Calculated properties

Compound; Space group; Case; Method; Remark; Result
Zr3Rh2PdAlIn2; Amm2, #38; -; r²SCAN; -; bulk modulus B0 139 GPa
BaCaZn; P4/mmm, #123; -; HSE06; -; bulk modulus B0 18 GPa
RhCo2Ni3Al6; Amm2; neutral Rh-on-Co antisite (site 1 of 2), 24-atom cell; BEEF-vdW; -; D(E) averaged from about 0.4 eV below to about 0.4 eV above EF 0.466 states/eV per atom
Ca4PdIn (010); C2/c, #15; 13.8 Å film; r2SCAN+rVV10; doubtful: it includes the strain energy of another functional's geometry; surface formation energy 0.62 J/m²
In2GaP2As (100); I-4m2, #119; 8.2 Å film; r²SCAN; -; surface formation energy 0.67 J/m²
AlGeP (11-20); P3m1, #156; 9.8 Å film; PBEsol+SOC; doubtful: it includes the strain energy of another functional's geometry; surface formation energy 1.01 J/m²
Zn4Sn2SiGeN8; Pm; -; AM05; -; calculated energy gap 1.12 eV
RuNiCuAl2 (100); I4mm, #107; 8.9 Å film; PBEsol; -; calculated energy gap 0.00 eV
SnPS3; -; sheet; WC; -; E_vac − E_CBM 4.11 eV
K2Pb2Ge2O7; P-3; (10-10) surface, 15.0 Å film; r²SCAN; -; E_vac − E_CBM 2.09 eV
SnSiTe3; P-31m; -; r²SCAN; -; D(E) averaged from about 0.4 eV below to about 0.4 eV above EF 0.333 states/eV per atom
tetragonal SrHfO3; -; indium-for-strontium substitution, 1 in 8; r²SCAN; -; substitution energy 5.66 eV
Sc4Au2AgGa; R-3m; neutral Ag vacancy, 32-atom cell; r²SCAN; -; D(E) averaged from about 0.4 eV below to about 0.4 eV above EF 0.780 states/eV per atom
CuTa2O6 (100); P-1, #2; 3.6 Å film; HSEsol; not the ground state; ionisation energy 7.48 eV
Ag3Ga2Al6; R-3m; -; PBEsol+D3(BJ); doubtful; D(E) averaged from about 0.4 eV below to about 0.4 eV above EF 0.335 states/eV per atom
Cr3Si-type Nb3Si; -; -; LDA; -; D(E) averaged from about 0.4 eV below to about 0.4 eV above EF 1.096 states/eV per atom
V3CoGaSe8; R3m, #160; neutral vacant selenium site (next to 1 Ga and 3 V), 26-atom cell, from the pure elements; PBEsol; -; formation enthalpy 2.34 eV
YZnAsO; R-3m; (11-20) surface, 7.8 Å film; HISS; -; ionisation energy 4.67 eV
BaOsBiO6; P312, #149; neutral vacant oxygen site, 27-atom cell, from the pure elements; r²SCAN; -; formation enthalpy 1.34 eV
Na3CoO2 (100); P42/mnm, #136; 13.9 Å film; HSE06; -; ionisation energy 3.42 eV
TiNb2Cu; P4mm, #99; molybdenum-for-titanium substitution, 1 in 8; BEEF-vdW; doubtful: it includes the strain energy of another functional's geometry; substitution energy 0.32 eV
Sr3CuPtO6; C2/c, #15; -; LDA+U; not the ground state; largest on-site spin moment 0.583 μB
Mn8Co; I4/mmm, #139; -; r²SCAN; "not the ground state; doubtful"; calculated energy gap 0.00 eV
Ca2Al3GaB4O14; R3, #146; -; MACE-MPA-0 (machine-learned potential); -; bulk modulus B0 100 GPa
HfZrAg (110); I4mm, #107; 4.5 Å film; r²SCAN; -; surface formation energy 1.82 J/m²
Au5Zn4Al (110); P4/mmm, #123; 6.7 Å film; WC; doubtful: it includes the strain energy of another functional's geometry; surface formation energy 1.29 J/m²
Sr5SSe4; I4/mmm, #139; neutral vacant selenium site (site 2 of 2), 30-atom cell; N12; -; "calculated largest eigenvalue gap in the neighborhood of the Fermi level 1.438 eV; calculated gap between the highest occupied and lowest unoccupied levels 0.196 eV"
SrCuBi; P4/nmm, #129; -; r²SCAN; -; "lattice parameter a 4.754 angstrom; unit cell dimension c 7.235 angstrom"
Ca2Zn2As3; P-1; neutral Ca vacancy (10-fold site), 28-atom cell, from the pure elements; r²SCAN; -; formation enthalpy 4.11 eV
Ge5Si; C2/m; -; HSEsol; -; calculated Eg (direct) 0.853 eV
ZrFeGa; P-62m; -; PBEsol; -; D(E) averaged from about 0.4 eV below to about 0.4 eV above EF 0.951 states/eV per atom
HfFeCoGa; F-43m, #216; tin-for-gallium substitution, 1 in 8; r²SCAN; -; D(E) averaged from about 0.4 eV below to about 0.4 eV above EF 0.540 states/eV per atom